DFT results

AuGe₂Zr₂ in P4/mbm, tetragonal
functional: r²SCAN
formation energy: -0.7 eV per atom

Al₆Ga₄P₅Sb₅ in P1, triclinic, neutral V_{Al} (site 4 of 6), 40-atom cell, μ_i = μ_i(pure element)
functional: HSE
remark: doubtful: it includes the strain energy of another functional's geometry
formation energy: 3.0 eV

Ir₃Mg₂Zn₆ in C2/m, monoclinic
functional: r²SCAN
density of states within about 0.4 eV of the Fermi level: 0.365 states/eV per atom

HgTe₇Zn₆ in P1, triclinic, neutral Zn_{Te} (site 6 of 7), 28-atom cell, μ_i = μ_i(pure element)
functional: PET-MAD-S 1.6+D3(BJ) (machine-learned potential)
formation energy: 3.8 eV

Zr2IrZn in P21/m, (100) surface, 10.1 Å film
functional: WC
remark: doubtful: it includes the strain energy of another functional's geometry
surface energy: 1.7 J/m²

KO₂Y in P6₃/mmc, hexagonal, (112̄0)-oriented surface, film 3.4 angstroms in thickness
functional: PET-OMat-S+D3(BJ) (machine-learned potential)
surface energy: 1.0 J/m²

AlO₅SrV in C2/c, monoclinic, neutral vanadium on the strontium site, 32-atom cell, μ_i = μ_i(pure element)
functional: GAM
remark: doubtful: it includes the strain energy of another functional's geometry
formation energy: 3.5 eV

scheelite-type ScVO4 in I41/a, (101) surface, 8.8 Å film
functional: r²SCAN
ionization energy: 6.7 eV

FeRbS₂ in Immm, orthorhombic, Mn_{Fe}, site fraction 1/8
functional: GGA-PBEsol
net spin moment of the cell: 1 μB
largest spin moment on one atom: 2.455 μB

MgAgCl3 in R-3
functional: GGA-PBEsol
bulk modulus: 44 GPa

LiO₆Sc₂Ta in R3, rhombohedral, neutral V_{Sc} (site 2 of 2), 70-atom cell, μ_i = μ_i(pure element)
functional: optB86b-vdW
remark: doubtful: it includes the strain energy of another functional's geometry
formation energy: 14.2 eV

Hf4TaSe5Te5 in P3m1, Bi substituting for Hf (site 4 of 4), 1 in 12
functional: rVV10
density of states within about 0.4 eV of the Fermi level: 0.340 states/eV per atom